DFT results

Q: What does r2SCAN with HSE06 band edges give for F replacing S in S4 Sr1 Y2 (Pnma, no. 62) (site 4c at 0.48 0.25 0.28)?
A: The charge-state transition level (+/0) referenced to the VBM is 2.73 eV and the charge-state transition level (+/0) under the CBM is 0.03 eV.

Q: What does r²SCAN give for Cu2 La1 Mg1 (10-10) (P6_3/mmc, no. 194) (terminated by half a plane of Mg, with LaCu2 beneath)?
A: The surface energy γ is 1.11 J m-2.

Task: estimate the r2SCAN with HSE06 band edges result for a Pb-on-Ti antisite defect in O7 Pb1 Ti3 (P2_1/m, no. 11) (site 2e at 0.55 0.25 0.9, in the growth that favours it most) (remark: further charges may be stable).
Answer: E_form at the VBM (q = 0) 1.79 eV, E_form at the VBM (q = -1) 4.22 eV and E_form at the VBM (q = -2) 6.24 eV

Q: What does r2SCAN with HSE06 band edges give for N replacing S in ordered AgBSe0.5S1.5 (C2, no. 5) (site 2b at 0 0.3 0.5)?
A: The number of unpaired electrons (q = 0) is 1 and the number of unpaired electrons (q = -1) is 0.00.